Compound; Space group; System; Theory; Remark; Result
rhombohedral CuPtSrZn; R3m; -; HSE06; without LO-TO splitting; highest optical phonon frequency at Γ 208 cm-1
beta1-AlCu3; -; ε_biax = +1% in the (111) plane; EAM (force field); -; volume 13.4 Å3/atom
hexagonal Hf2S; P63/mmc; -; PET-OMAD-S (machine-learned potential); without LO-TO splitting; highest optical phonon frequency at Γ 319 cm-1
tetragonal AsLaRu2Si; I4mm; ε_biax = -1% in the (001) plane; HSE06; -; volume 17.7 Å3/atom
orthorhombic O4Tl3V; Imm2; -1.5% uniaxial strain parallel to [100]; PBEsol; -; "ΔE vs. the undeformed cell 0.676 meV/atom; stress along the uniaxial loading direction (positive for tension) -0.761 GPa"
rhombohedral CsLuSeTe; R3m; -; optB88-vdW; -; volume 34.4 Å3/atom
tetragonal AlAs4Ga2In; P-42m; -; HSE06; -; calculated lowest direct band-gap energy E_dir 1.248 eV
Mn2Ru4Al3In3; I4/mmm; -; HISS; -; "average DOS within approximately ±0.4 eV of the Fermi level 0.205 states/eV per atom; electron spin polarization in an energy window around E_F -6.77 %; maximum atom-resolved spin moment 4.476 Bohr magnetons"
Na3LiH4; Pm-3m; -; LDA; -; formation energy from the elements -0.32 eV per atom
W4Ru; I4/m; -; r2SCAN+SOC; -; volume 15.5 Å3/atom
orthorhombic Mg2NiO3; Immm; -; rigid-ion Morse (force field); -; compression modulus 176 GPa
trigonal Pt2S5SeZr; P3m1; -; HSE06+D3(BJ); -; volume 18.7 Å3/atom
cubic Co2GaGe; Fm-3m; ε_biax = +1.5% in the (001) plane; HSEsol; -; total magnetic moment per atom 0.45 μ_B/atom
CrFe4Pd; F-43m; -; mBEEF; -; total magnetic moment per atom 2.57 μ_B/atom
trigonal AlGa4P6Tl; P3m1; -; HISS; without LO-TO splitting; highest optical phonon frequency at Γ 478 cm-1
rhombohedral AsCdISr; R-3m; ε_biax = +1% in the (0001) plane; rVV10; without LO-TO splitting; highest optical phonon frequency at Γ 166 cm-1
tetragonal Al7Lu2Mg; P-4m2; -; r2SCAN+D3(BJ)-ATM; -; formation energy from the elements -0.17 eV per atom
cubic Nb3Ru; Fm-3m; pressure: 15 GPa; r2SCAN; -; lowest optical phonon frequency at Γ (imaginary shown as negative) 219.4 cm-1
orthorhombic CSi5; Imm2; -; HSE06; -; volume 16.3 Å3/atom
Ca2PbS3; P-3m1; -; HSE06; -; volume 24.4 Å3/atom
monoclinic CdSSe2Zn2; Cm; -; PET-MAD-S 1.6 (machine-learned potential); -; compression modulus 60 GPa
tetragonal AgInY6Zn4; I4/mmm; -; MACE-MPA-0 (machine-learned potential); -; formation energy from the elements -0.39 eV per atom
wurtz-stannite CdCu2Se4Si; -; +3% uniaxial strain parallel to [010]; HSE06; -; "calculated lowest direct band-gap energy E_dir 1.570 eV; ΔE vs. the undeformed cell 4.033 meV/atom; stress along the uniaxial loading direction (positive for tension) 1.891 GPa"
tetragonal CGaHfSc2; P4/mmm; -; PBEsol; -; compression modulus 124 GPa
rhombohedral Al2HfN2; R-3m; -; HSE06+D3(BJ); without LO-TO splitting; highest optical phonon frequency at Γ 553 cm-1
cubic SnTi3; Pm-3m; +1% uniaxial strain parallel to [111]; HSEsol; -; lowest optical phonon frequency at Γ (imaginary shown as negative) 128.4 cm-1
rhombohedral AlB2BaGaO7; R3; +2.4% uniaxial deformation along [11-20], cell otherwise fixed; HSE06; -; calculated lowest direct band-gap energy E_dir 6.054 eV
rhombohedral Ag5Sn; R32; -; r2SCAN; -; formation energy from the elements 0.01 eV per atom
tetragonal Co4Rh; I4/m; -; r2SCAN; -; formation energy from the elements -0.01 eV per atom
orthorhombic IrRu5W2; Amm2; -; r2SCAN; -; average DOS within approximately ±0.2 eV of the Fermi level 0.803 states/eV per atom
rhombohedral Cd3HgS3Te; R3m; constrained to the HgZn3S3Te lattice; HSE06; -; calculated band gap 0.27 eV
orthorhombic C2NbW; Pmm2; -; HSE06; -; formation energy from the elements -0.18 eV per atom